First-principles data

| Compound | Space group | Theory | Density of states within about 0.4 eV of the Fermi level [states/eV per atom] |
|---|---|---|---|
| AgZn7Ga4 | P-3m1 | HSE12s | 0.273 |